First-principles data

palladium silicide (11-21) (P-62m)/titanium disilicide (010) (Fddd) interface | r2SCAN+rVV10 | interface separation energy 2.86 J m⁻² | minimum distance across the interface d_min 2.32 Å | Φ(Pd2Si) − Φ(TiSi2) 0.738 eV
platinum(111) (Fm-3m)/AgCd2GaS4(100) (Pmn21) interface | r2SCAN+rVV10 (remark: this method failed a lab check: work of separation) | interface separation energy 1.44 J m⁻²
Pnma PdSi(011) on P63/mmc Ti(10-10) | r2SCAN+rVV10 | interface separation energy 3.60 J m⁻² | minimum distance across the interface d_min 2.42 Å | Φ(PdSi) − Φ(Ti) 0.819 eV
ErMg(110) (Pm-3m)/germanium monosulfide (001) (Pnma) interface | r2SCAN+rVV10 (remark: this method failed a lab check: work of separation) | interface separation energy 2.14 J m⁻²
Ccce AuSn4(110) on I-42m Zr3GeO8(101) | r2SCAN+rVV10 (remark: this method failed a lab check: work of separation) | interface separation energy 0.824 J m⁻²
LaAsTe(100) (Pnma)/ThCu2P2(0001) (P-3m1) interface | r2SCAN+rVV10 | interface separation energy 0.869 J m⁻² | minimum distance across the interface d_min 2.77 Å | dipole-induced potential shift at the interface -1.98 eV
magnesium sulfide (100) (Fm-3m)/ruthenium disulfide (100) (Pa-3) interface | r2SCAN+rVV10 | interface separation energy 0.465 J m⁻² | minimum distance across the interface d_min 2.63 Å | dipole-induced potential shift at the interface -0.760 eV
zirconium silicon selenide (001) (P4/nmm)/copper(100) (Fm-3m) interface, lattice match 2 | r2SCAN+rVV10 | interface separation energy 1.25 J m⁻² | minimum distance across the interface d_min 2.38 Å | Φ(ZrSiSe) − Φ(Cu) 0.279 eV
GST(0001) (P-3m1)/magnesium iodide (0001) (P-3m1) interface | r2SCAN+rVV10 | interface separation energy 0.236 J m⁻² | minimum distance across the interface d_min 4.18 Å | dipole-induced potential shift at the interface 0.160 eV
ruthenium(10-10) (P63/mmc)/RbHoS2(10-14) (R-3m) interface, lattice match 2 | r2SCAN+rVV10 (remark: this method failed a lab check: work of separation) | interface separation energy 1.90 J m⁻²
boron arsenide (110) (F-43m)/MgPdF6(01-12) (R-3) interface | r2SCAN+rVV10 | interface separation energy 1.80 J m⁻² | minimum distance across the interface d_min 1.37 Å | dipole-induced potential shift at the interface -2.80 eV
gold(100) (Fm-3m)/lanthanum nitride (100) (Fm-3m) interface | r2SCAN+rVV10 (remark: this method failed a lab check: work of separation) | interface separation energy 1.74 J m⁻²
I4/mcm Ta2B(001) on Fm-3m Cu(100) | r2SCAN+rVV10 | interface separation energy 4.73 J m⁻² | minimum distance across the interface d_min 2.23 Å | Φ(Ta2B) − Φ(Cu) 0.678 eV
Immm Sr2PdO3(101) on P-3m1 ZrSe2(0001) | r2SCAN+rVV10 | interface separation energy 0.771 J m⁻² | minimum distance across the interface d_min 3.12 Å
Pca21 Bi2MoO6(120) on I-42d CuGaSe2(103) | r2SCAN+rVV10 | interface separation energy 0.709 J m⁻² | minimum distance across the interface d_min 1.88 Å | dipole-induced potential shift at the interface -0.816 eV
BaAgSb(0001) (P63/mmc)/tungsten diselenide (0001) (P63/mmc) interface | r2SCAN+rVV10 | interface separation energy 0.433 J m⁻² | minimum distance across the interface d_min 3.27 Å | dipole-induced potential shift at the interface -2.27 eV